Computed values

Compound, Symmetry, Case, Method, Remark, Result
monoclinic zirconia, "P21/c, monoclinic", "aluminum-lanthanum pair (AlZr–LaZr), charge -1, spin 1/2, about C1 symmetry, nucleus: Zr with 7 O at 2.03 to 2.36 Å, 2.15 Å from the atom with the most spin", DD-PBE0 on HSE06 geometries, this charge is never the stable one, e²qQ/h (⁹¹Zr) -39.4 MHz; integrated spin magnetization in the atom's Voronoi volume -0.018 electrons
HZO, "Pc, monoclinic", "lanthanum-tungsten pair (LaZr–WHf), polar orthorhombic phase, Hf and Zr in alternate (001) planes, charge -1, spin 1, about C1 symmetry, nucleus: Zr with 7 O at 2.04 to 2.25 Å, 3.43 Å from the atom with the most spin", PBEsol on HSE06 geometries, "not checked against measurements; the sign means little, as η is near 1", e²qQ/h (⁹¹Zr) 15.3 MHz